Calculated properties

At the r2SCAN meta-GGA level, the neutral point defect V(O) in Bi₂Si₃O₉ in P6₃/m, no. 176 (O-rich) shows an E_form of 4.84 eV.